Within DFT-PBEsol, Nb randomly substituted for Ni in orthorhombic NiSi in Pnma (3.1 per 100 lattice sites, or 6% of the Ni sites) is found to have a shortest Nb–Nb distance of 2.66 Å, a minimum Nb–Ni nearest-neighbor distance of 2.61 Å, a minimum Nb–Si nearest-neighbor distance of 2.43 Å, a shortest Ni–Ni distance of 2.49 Å, a minimum Ni–Si nearest-neighbor distance of 2.17 Å and a shortest Si–Si distance of 2.38 Å.